DFT results

With RPBE on r²SCAN geometries, we obtain for dissolved Re in Mo2C in Pbcn (rich limits set by the pure elements or spontaneous vacancies, ignoring other compounds) (remark: the same calculation in r2SCAN missed its lab check) a Q (V_Mo mechanism, equilibrium, Mo-rich, from the most stable site) of 4.96 eV and an equilibrium Ea for Mo-vacancy-assisted diffusion from the ground-state site, C-rich of 4.68 eV.